Calculated properties

* Cs2SnSbH in No. 11: r2SCAN+rVV10 frequency of the highest phonon mode 1494 cm-1, maximum ωLO(Γ) 1493 cm-1
* NbO(PO4) in No. 33, absolute temperature 300 K: r²SCAN intragranular κ_lat along the a axis (grain size 100 nm) 1.5 W/m-K, κL along b in a single 100 nm grain 1.5 W/m-K, lattice thermal conductivity along the c axis within a single 100 nm grain 2.3 W/m-K
* Sr2InAlO5 in No. 36: r²SCAN (remark: signs depend on the cell's orientation) e15 coefficient 0.06 C m⁻², e24 coefficient 0.35 C m⁻², e31 coefficient -0.07 C m⁻², e32 coefficient 0.37 C m⁻², e33 coefficient 0.75 C m⁻²
* Sr4BiAsO in I4mm: r2SCAN+rVV10 formation energy -1.81 eV atom⁻¹
* InF in P4/nmm: HSE06 + SOC undoped conductivity σ along lattice vector a divided by scattering time τ at 300 K 110 ×10¹⁸ per Ω m s, undoped conductivity σ along lattice vector a divided by scattering time τ at 600 K 110 ×10¹⁸ per Ω m s, undoped conductivity σ along lattice vector a divided by scattering time τ at 900 K 120 ×10¹⁸ per Ω m s, undoped electrical conductivity over relaxation time along the c axis at 300 K 66 ×10¹⁸ per Ω m s, undoped electrical conductivity over relaxation time along the c axis at 600 K 67 ×10¹⁸ per Ω m s, undoped electrical conductivity over relaxation time along the c axis at 900 K 67 ×10¹⁸ per Ω m s
* CaFe2Ti2(PO4)6 in No. 146: r2SCAN+U P c-axis RMS displacement at 298 K 0.072 angstrom, square root of the mean-square displacement (MSD) of P along an axis normal to c at 298 K 0.069 angstrom, O c-axis RMS displacement at 298 K 0.104 angstrom, square root of the mean-square displacement (MSD) of O along an axis normal to c at 298 K 0.100 angstrom
* CaFe2P2 in I4/mmm: r²SCAN Ca RMS displacement per axis at 298 K 0.099 angstrom, Fe RMS displacement per axis at 298 K 0.081 angstrom, P RMS displacement per axis at 298 K 0.086 angstrom
* SrMg6Zn6 in No. 71: r²SCAN electron-phonon coupling parameter λep 0.33, Σλ_ν/λ for the three lowest phonon branches (ν = 1–3) 14 %, superconducting Tc 0.00 K, anisotropic superconducting transition temperature 0.00 K, renormalized Sommerfeld coefficient γ0(1 + λep) 14 mJ/(K² mol of formula units), spin-summed density of states at the Fermi energy 0.33 per eV per atom
* KAs in No. 19: r2SCAN+rVV10 and r2SCAN C44 6.9 GPa, C55 15.4 GPa, C66 5.0 GPa
* AuAlTe in No. 12, absolute temperature 600 K: r2SCAN+rVV10 (remark: metallic, and in good metals electrons carry most of the heat; the lattice part leaves out scattering by electrons, so may be too high) lattice thermal conductivity along the a axis 2.6 W/m-K, κL,b 2.9 W/m-K, κph ∥ c 1.3 W/m-K
* AgCuPtO4 in No. 12, absolute temperature 600 K: r²SCAN phonon frequency at which cumulative κ_lat reaches 50% of the total 54 cm-1, phonon frequency at which cumulative κ_lat reaches 90% of the total 231 cm-1
* ZnCoF5 in No. 15: r2SCAN+U (remark: has imaginary modes) min. phonon freq. (imag. as negative) -45 cm-1, frequency of the highest phonon mode 679 cm-1, maximum ωLO(Γ) 679 cm-1
* Li4RhSbO6 in No. 5: r²SCAN averaged Li self-IFC 47 N/m, averaged Rh self-IFC 550 N/m, averaged Sb self-IFC 592 N/m, averaged O self-IFC 209 N/m
* PdGeS in Pca21, holes: HSE06 + SOC Seebeck coefficient α for a doping density of 1e+18/cm³ at 600 K 244 uV/K, Seebeck coefficient α for a doping density of 1e+19/cm³ at 600 K 400 uV/K, Seebeck coefficient α for a doping density of 1e+20/cm³ at 600 K 221 uV/K, Seebeck coefficient α for a doping density of 1e+21/cm³ at 600 K 104 uV/K
* MoRu3 in No. 187, absolute temperature 300 K: r²SCAN (remark: metallic, and in good metals electrons carry most of the heat; the lattice part leaves out scattering by electrons, so may be too high) electronic thermal conductivity κe at 300 K estimated using the Wiedemann-Franz law 41 W/m-K, lattice thermal conductivity along the a axis 25 W/m-K, κL,b 25 W/m-K, κph ∥ c 17 W/m-K
* CuIn2PSe2 in I-4m2, at 300 K: r2SCAN+rVV10 intragranular κ_lat along the a axis (grain size 100 nm) 4.2 W/m-K, κL along b in a single 100 nm grain 4.2 W/m-K, lattice thermal conductivity along the c axis within a single 100 nm grain 2.3 W/m-K
* melanothallite (Cu2OCl2): r²SCAN u_rms(Cl) along a at 298 K 0.170 angstrom, rms displacement of Cl along the b axis at 298 K 0.147 angstrom, Cl c-axis RMS displacement at 298 K 0.110 angstrom
* Th(SO4)(TeO3) in P21/c: r2SCAN+rVV10 (remark: without LO-TO splitting) highest-frequency Γ mode without LO–TO splitting 1213 cm-1
* Co(VO)2(PO4)2 in P21/c: r2SCAN+U averaged Co self-IFC 184 N/m, averaged V self-IFC 488 N/m, averaged P self-IFC 977 N/m, averaged O self-IFC 335 N/m
* MgCuP in No. 62: r²SCAN S11 at 0 K 5.77 1/TPa, S22 at 0 K 6.38 1/TPa, S33 at 0 K 7.10 1/TPa, S12 at 0 K -0.66 1/TPa, S13 at 0 K -1.51 1/TPa, S23 at 0 K -2.35 1/TPa
* Cu2ZnSnSe3S in No. 1, absolute temperature 300 K: r²SCAN lattice heat conductivity 6.3 W/m-K, κL (isotopically pure) 6.3 W/m-K, lattice thermal conductivity of a polycrystal with 100 nm grains 2.6 W/m-K, lattice thermal diffusivity 3.6 mm²/s, ρc_v 1.76 MJ/(m³ K), specific-heat-weighted anharmonic phonon linewidth in percent of frequency 2.8
* Y2AlF9 in No. 164, valence-band holes: HSE06 + SOC maximum S²σ/τ at 300 K 27 ×10¹⁰ W/(m K² s), maximum S²σ/τ at 600 K 31 ×10¹⁰ W/(m K² s), maximum S²σ/τ at 900 K 31 ×10¹⁰ W/(m K² s)
* CaCrF5 in P21/c: r2SCAN+U and HSE06 largest ωLO among the polar modes 694 cm-1
* Ba(BF4)2 in No. 12: r²SCAN average frequency weighted by the Ba partial VDOS 91 cm-1, average frequency weighted by the B partial VDOS 908 cm-1, average frequency weighted by the F partial VDOS 349 cm-1
* SrBi2Nb2O9 in Cmc21: r²SCAN E_hull 0.0 meV per atom, cohesive energy (E_coh) 5.69 eV atom⁻¹, ρ_calc 7.13 g/cm^3, formation energy E_f calculated with spin–orbit coupling (SOC) -2.429 eV atom⁻¹ [measured: density = 7.275 g/cm³ (from XRD lattice parameters)]
* BaSrPdF6 in Aea2: r²SCAN (remark: signs depend on the cell's orientation) piezo coefficient d15 -4.2 pC/N, piezo coefficient d24 -3.9 pC/N, piezo coefficient d31 0.4 pC/N, piezo coefficient d32 0.4 pC/N, piezo coefficient d33 -0.4 pC/N
* Ba3WO5Cl2 in No. 63: r²SCAN (remark: has imaginary modes) min. phonon freq. (imag. as negative) -21 cm-1, frequency of the highest phonon mode 943 cm-1, maximum ωLO(Γ) 943 cm-1
* KNaTe in No. 62: r2SCAN+rVV10 theoretical minimum direct band gap with spin-orbit coupling 2.46 eV
* Al2GeTe in No. 122: r2SCAN + SOC undoped conductivity σ divided by scattering time τ at 600 K 4.8e-05 ×10¹⁸ per Ω m s, undoped conductivity σ divided by scattering time τ at 900 K 0.0051 ×10¹⁸ per Ω m s
* HfSnGe2O7 in No. 5: r²SCAN (remark: signs depend on the cell's orientation) frequency-doubling coefficient d22 5.30 pm/V, frequency-doubling coefficient d23 1.15 pm/V, frequency-doubling coefficient d16 -0.75 pm/V, frequency-doubling coefficient d14 -0.53 pm/V
* Mn3Ga2O8 in No. 12: r2SCAN+U and HSE06 total (electronic + ionic) dielectric constant 11.3
* CaBi2SnO6 in No. 146: r²SCAN total (electronic + ionic) dielectric constant 34.5